First-principles data

1. amorphous InGaZnO4 of low density (4.75 g/cm³), O atom (bonded to 2 In, 1 Ga and 1 Zn; 3.78 Å from the defect) at interstitial H (charge -1; as a hydroxyl; nearest metals Zn at 2.4 Å, Zn at 2.4 Å, Zn at 2.5 Å, Zn at 2.5 Å and Ga at 2.6 Å): HSE06 on r²SCAN geometries (remark: such values missed their lab check; a learned potential made the glass; it may ionize in a larger cell; metals trap two of the electrons, and in HSE06 such forms are almost never as stable as charge +1; the sign means little, as η is near 1) C_Q(¹⁷O) 4.02 MHz